Calculated properties

DFT-PBEsol gives Fe2Ni9As (#123) (under 7.5 GPa) a magnetic moment of 0.83 μB per atom.

vdW-DF2 gives ScNb4Fe5 (#123) (+2.4% uniaxial deformation along [100], cell otherwise fixed) a magnetic moment of 0.29 μB per atom.

vdW-DF-C09 gives BaAgPO4 (#82) (remark: doubtful: it relaxed to a cell whose proportions differ from the given one's by over 8%) a calculated band gap of 2.29 eV.

HISS gives CrPt9Ag2 (#123) a calculated band gap of 0.00 eV.

MACE-MPA-0 (machine-learned potential) gives Hf2FeNi9 (#123) a bulk modulus of 188 GPa.

rVV10 predicts that C8H2Cl4O4 (#12) (under 4.5 GPa) has a calculated band gap of 3.10 eV.

DFT-PBEsol predicts that ZrGaCd2 (#139) has a formation energy of -0.19 eV per atom.

DFT-r2SCAN gives La3Y3PSb5 (#1) a lattice constant a of 7.717 Å, a density of 5.851 g/cm³, a mean distance to the nearest neighbour of 3.055 Å, a shortest distance from P to its first shell of neighbours of 2.948 Å and a longest distance from P to its first shell of neighbours of 3.089 Å.

DFT-HSE06 predicts that Sb2S3 (#167) (at the lattice parameters of Sb2Se3) has a calculated band gap of 1.65 eV. Experimentally, unstrained Sb2S3 (Pnma) has a band gap of 1.62 eV.

DFT-HSE06 predicts that B3 BeS has a calculated band gap of 4.07 eV. Experiment gives BeS (F-43m) a band gap of 5.5 eV.

DFT-HSE06 predicts that Ti3TaNb2GeSi2 (#46) has a density of states within about 0.4 eV of the Fermi level of 0.557 states/eV per atom.

DFT-PBEsol predicts that InScN2 (P-3m1) (remark: without LO-TO splitting) has a highest zone-center phonon of 558 cm⁻¹.

SevenNet-l3i5 (machine-learned potential) predicts that CeTeF (P63/mmc) (remark: without LO-TO splitting) has a highest zone-center phonon of 211 cm⁻¹.

SevenNet-l3i5 (machine-learned potential) predicts that Au2GaGe2 (#36) has a volume of 21.4 Å³ per atom.

PBE0 gives Mg2Hg2SSe3 (#160) a volume of 26.9 Å³ per atom.

DFT (LDA) predicts that BaGe3Te4 (Pm) (-0.75% biaxial strain in the (100) plane) has an electron effective mass of 0.27 electron masses.